Simulation summary

According to HSE06 hybrid DFT, the (100) facet of orthorhombic LuFeO3 [No. 62] (11.0 Å thick film) has a max. atomic spin moment ms of 4.167 Bohr magnetons.

At the r2SCAN meta-GGA level, the (11-20) facet of Co2Cu5 [No. 166] (3.7 Å thick film) shows a max. atomic spin moment ms of 2.079 Bohr magnetons.